LDA predicts that COPbZr (P3m1) (remark: doubtful: it includes the strain energy of another functional's geometry) has a ΔE_f of -0.62 eV/atom.
GGA-PBEsol predicts that AlCTaTi (P3̄m1) has a ΔE_f of -0.68 eV/atom.
vdW-DF-cx predicts that S₁₀Ta₃V (P4mm) (at 3 GPa) has a magnetic moment per atom of 0.03 Bohr magnetons per atom.
PBE+D3(BJ) predicts that ScSbSeTe2 (R3m) has a volume per atom of 27.7 Å3/atom.